DFT results

With r²SCAN+rVV10, we obtain for Al5SbAs4 (space group Imm2, #44) a m_e* of 0.34 m_e. Measurements on PtI2 (phase not stated) find a formation enthalpy of -16.7 kJ/mol (298 K). With r²SCAN+rVV10, we obtain for platinous iodide (space group C2/m, #12) a ΔE_f of -0.12 eV atom⁻¹. Calculations on Rb3Ga5Al4 (space group I-4m2, #119) with r2SCAN meta-GGA yield a net magnetization of 0.00 μB per atom. Calculations on NaYPt2As2 (space group P63/mmc) with GGA-PBEsol yield an ω_ln of 8.2 meV, a λ_L (clean limit) of 62 nm, a clean-limit coherence length of 57 nm, a spread of SC gap Δ(k) over the FS of 51 % and a product λ⟨ω²⟩ of EPC constant and mean square phonon frequency of 127 meV². With r2SCAN meta-GGA, we obtain for MgBe2B2 (space group P-3m1, #164) a V/N of 10.5 Å^3/atom. Calculations on tungsten tetrachloride oxide (space group P4, #75) with HSE06 hybrid DFT yield a calculated minimum vertical gap between the valence and conduction bands of 2.96 eV. Calculations on NaZnP (space group Pnma, #62) with a calculation of effective masses (r²SCAN on HSE06+D3's structure, without spin-orbit coupling) yield an average effective mass of holes of 0.79 m_e, a m*_DOS,e of 1.10 m_e, a m*_e along the lightest axis of 0.35 m_e, a heaviest principal electron mass of 1.15 m_e, a CB to CB+1 separation ΔE at the CBM k-point of 0.00 eV and a hole density-of-states effective mass of 1.43 m_e. Calculations on Li2CeBr2Cl4 (space group C2/m) (no spin) with r²SCAN+rVV10 yield a V/N of 24.6 Å^3/atom. With RPBE against the same mixture, we obtain for Mg3AlN3 (space group R3m, #160) (compare: mixture) a RPBE reaction energy for formation from the competing phases of 67 meV/atom. Calculations on Tl4SrV2O8 (space group I41/a, #88) with r²SCAN+rVV10 yield a total (electronic + ionic) dielectric constant of 15.7. With r2SCAN meta-GGA, we obtain for Li3Ta2VO9 (space group P3c1, #158) a V/N of 10.1 Å^3/atom. Calculations on Sn3Bi2Sb6 (space group R-3m, #166) with r²SCAN+rVV10 yield a V/N of 30.7 Å^3/atom. With GGA-PBEsol, we obtain for Ba2Pt (space group R-3m, #166) a ρ_max/ρ_min over crystal directions of 1.22, an electrical resistivity due to phonon scattering at 300 K along the least resistive direction of 21.32 μΩ-cm, a 300 K nanowire resistivity for a square cross section 8 nm on a side of 63.6 μΩ-cm, an electron mean free time in the Drude model at 300 K of 31.9 fs, a PBEsol plasma energy of 2.60 eV and a phonon-limited electrical resistivity at 77 K from the Ziman formula of 5.22 μΩ-cm. Calculations on rubidium hexaiodopalladate(IV) (space group I4/mmm, #139) with r2SCAN meta-GGA yield a high-frequency dielectric constant of 10.24. With r²SCAN with spin-orbit coupling, we obtain for Cs2Au2Hg (space group Cm) a valence-band-edge spin splitting calculated with r²SCAN of 58 meV, a spin splitting at the bottom of the conduction band with the r2SCAN meta-GGA of 1 meV, a Rashba coupling strength α_R at the bottom of the conduction band in r2SCAN of 0.12 eV Å, a single-axis share of the spin texture at the conduction band minimum in r²SCAN of 95 % and a r2SCAN overall share of conduction-band-edge spins along a single axis of 95 %. Calculations on α-stannous selenide with the Wannier-Mott model (on r²SCAN's masses and permittivity) yield a Wannier exciton Bohr radius a_X of 71.9 angstrom and a Wannier-Mott exciton binding energy of 0.007 eV.